First-principles data

Ru7Ir [P-6m2]
functional: DFT (PBEsol)
lowest optical phonon at the zone centre (negative if imaginary): 67.76 cm⁻¹
resistivity from phonons at 300 K (in the basal plane): 6.941 μΩ cm
resistivity from phonons at 300 K (along c): 7.634 μΩ cm
electron-phonon coupling constant λ: 0.411
electrons' mean free path at 300 K: 8.061 nm

MgLa2Al [P4/mmm]
functional: DFT (r2SCAN)
formation energy: -0.26 eV/atom

BaCdOSe [P63mc], +0.75% biaxial strain in the (0001) plane
functional: r²SCAN+D4
remark: without LO-TO splitting
highest zone-center phonon frequency: 513 cm-1

Zn3Ag [Cmmm]
functional: DFT (r2SCAN)
lowest optical phonon at the zone centre (negative if imaginary): 70.49 cm⁻¹

chalcopyrite MgSiAs2 [I-42d], at 0.5 GPa
functional: DFT (PBEsol)
remark: without LO-TO splitting
highest zone-center phonon frequency: 393 cm-1

SrCuSeF [P4/nmm], +1% uniaxial strain along [110]
functional: hybrid DFT (HSE06)
remark: without LO-TO splitting
highest zone-center phonon frequency: 299 cm-1

NaAg2InCl6 [R3], -1.5% biaxial strain in the (0001) plane
functional: DFT (r2SCAN)
volume: 24.0 Å³/atom

Mg2NbPd3 [P4/mmm], +1% biaxial strain in the (100) plane
functional: vdW-DF
volume: 17.0 Å³/atom

ScSe [P-6m2]
functional: rSCAN
density of states within about 0.2 eV of the Fermi level: 1.379 states/eV per atom
mean Fermi velocity: 2.293 10⁵ m/s
Drude plasma energy (mean over directions): 3.688 eV
Drude plasma energy (in the basal plane): 3.829 eV
Drude plasma energy (along c): 3.386 eV
resistivity times mean free path, ρλ (mean over directions): 10.56 10⁻¹⁶ Ω m²

Sr2BaCd [P4mm]
functional: MS1
computed band gap: 0.00 eV

NaAlZrO4 [I-4]
functional: HSEsol
mean electron effective mass: 0.60 m_e

CsAuCdSe2 [Cmme], +1.5% biaxial strain in the (001) plane
functional: DFT (r2SCAN)
volume: 31.9 Å³/atom

YPd [Cmcm], +2.4% uniaxial strain along [010], other dimensions held
functional: HSE03
density of states within about 0.2 eV of the Fermi level: 0.609 states/eV per atom
mean Fermi velocity: 5.109 10⁵ m/s
energy relative to the unstrained cell: 5.110 meV/atom
uniaxial stress, positive in tension: 2.862 GPa

LiYS2 [P-3m1]
functional: hybrid DFT (HSE06)
volume: 20.6 Å³/atom

Si2STe3 [Cm]
functional: HISS
computed band gap: 1.64 eV

Mg4ZnSe5 [R-3m]
functional: DFT (PBEsol)
formation energy: -1.08 eV/atom

MgPb2Se3 [P-3m1], -1.2% biaxial strain in the (0001) plane
functional: DFT (r2SCAN)
volume: 26.1 Å³/atom

Sn3PtO8 [Immm]
functional: DFT (r2SCAN)
mean distance from Sn to its 6 nearest neighbours: 2.060 Å

CaGaH5 [F-43m]
functional: PET-OMAD-S+D3(BJ) (machine-learned potential)
remark: without LO-TO splitting
highest zone-center phonon frequency: 1910 cm-1

Nb2TiNi [P4mm]
functional: hybrid DFT (HSE06)
density of states within about 0.2 eV of the Fermi level: 0.564 states/eV per atom

GeSiC2 [R3m], at 5 GPa
functional: r²SCAN+rVV10
volume: 11.3 Å³/atom

NbMn4Cd [F-43m]
functional: DFT (PBEsol)
remark: without LO-TO splitting
highest zone-center phonon frequency: 321 cm-1

La2CoRh2Ni [C2/m], +1.6% uniaxial strain along [010], other dimensions held
functional: MACE-MPA-0 (machine-learned potential)
remark: without LO-TO splitting
highest zone-center phonon frequency: 201 cm-1

Rb2NaLiS2 [P-4m2]
functional: DFT (PBEsol)
formation energy: -1.14 eV/atom